Computed values

r2SCAN run on KCuFe₂Se₄ (space group P2) finished: theoretical electronic band gap = 0.89 eV